First-principles data

compound  case  theory  remark  WF [eV]
Co2 Mg1 Nb1  (110) film, ≈9-Å-thick layer  HSE  doubtful  4.19
Ti3TaNb  (110) film, about 10 Å thick (on the ordered crystal's own axes), with Sc for the outermost Nb  HSE  -  3.29